Simulation summary

r²SCAN predicts that a pair made of a substitutional La impurity at the Hf site and a substitutional Al impurity at the Hf site in baddeleyite-type HfO2 (q = -2) (remark: such values missed their lab check) has an O 1s initial-state CLS (binding-energy scale, perfect-crystal reference) of one atom at a distance of 1.0 Å from the defect centre of -1.14 eV, an O 1s initial-state CLS (binding-energy scale, perfect-crystal reference) of one atom at a distance of 2.0 Å from the defect centre of -0.45 eV, an O 1s initial-state CLS (binding-energy scale, perfect-crystal reference) of one atom at a distance of 2.3 Å from the defect centre of -0.55 eV, an O 1s initial-state CLS (binding-energy scale, perfect-crystal reference) of one atom at a distance of 2.6 Å from the defect centre of -0.52 eV, an O 1s initial-state CLS (binding-energy scale, perfect-crystal reference) of one atom at a distance of 3.1 Å from the defect centre of -0.66 eV and an initial-state O 1s BE shift vs. pristine bulk (one atom at 3.2 Å from the defect center, lower-valued of 2 distinct environments there) of -0.73 eV.
r²SCAN predicts that a pair made of a substitutional Li impurity at the Ga site and a substitutional Hf impurity at the Ga site in β-Ga2O3 (C2/m) (Ga site (6 × O, 1.94–2.07 Å), q = -1) (remark: such values missed their lab check) has an O 1s initial-state CLS (binding-energy scale, perfect-crystal reference) of one atom at a distance of 1.3 Å from the defect centre of -0.74 eV, an O 1s initial-state CLS (binding-energy scale, perfect-crystal reference) of one atom at a distance of 1.6 Å from the defect centre of -0.78 eV, an O 1s initial-state CLS (binding-energy scale, perfect-crystal reference) of one atom at a distance of 2.4 Å from the defect centre of -1.23 eV, an O 1s initial-state CLS (binding-energy scale, perfect-crystal reference) of one atom at a distance of 2.5 Å from the defect centre of -1.05 eV, an O 1s initial-state CLS (binding-energy scale, perfect-crystal reference) of one atom at a distance of 2.6 Å from the defect centre of -0.07 eV and an O 1s initial-state CLS (binding-energy scale, perfect-crystal reference) of one atom at a distance of 2.7 Å from the defect centre of -0.35 eV.